Simulation summary

| Crystal | Symmetry | System | Functional | Remark | Result |
|---|---|---|---|---|---|
| Ta3B4 | Immm | averaged over orientations, single crystal with fully diffuse surfaces | r2SCAN + a Boltzmann size-effect model | not checked against measurements; its bulk resistivity comes from a calculation that missed its lab check | thin-film resistivity at 295 K (5 nm thick) 19.7 μΩ cm; thin-film resistivity at 295 K (10 nm thick) 14.8 μΩ cm; thin-film resistivity at 295 K (20 nm thick) 12.2 μΩ cm; thin-film resistivity at 295 K (50 nm thick) 10.6 μΩ cm |
| platinum cobaltate delafossite | - | (10-11) single crystal, transport along [-12-10], fully diffuse surface scattering (p = 0) | r2SCAN + a Boltzmann size-effect model | not checked against measurements; its bulk resistivity comes from a calculation that missed its lab check | thin-film resistivity at 295 K (5 nm thick) 8.83 μΩ cm; thin-film resistivity at 295 K (10 nm thick) 6.04 μΩ cm; thin-film resistivity at 295 K (20 nm thick) 4.47 μΩ cm |
| Cu2LaSi2 | I4/mmm | (101) single crystal, transport along [010], fully diffuse surface scattering (p = 0) | r2SCAN + a Boltzmann size-effect model | not checked against measurements; its bulk resistivity comes from a calculation that missed its lab check | thin-film resistivity at 295 K (5 nm thick) 32.7 μΩ cm; thin-film resistivity at 295 K (10 nm thick) 23.2 μΩ cm; thin-film resistivity at 295 K (20 nm thick) 18.0 μΩ cm |
| GaPtSc | Pnma | (111) single crystal, transport along [1-10], fully diffuse surface scattering (p = 0) | r2SCAN + a Boltzmann size-effect model | not checked against measurements; its bulk resistivity comes from a calculation that missed its lab check | thin-film resistivity at 295 K (5 nm thick) 36.2 μΩ cm; thin-film resistivity at 295 K (10 nm thick) 29.7 μΩ cm; thin-film resistivity at 295 K (20 nm thick) 26.4 μΩ cm |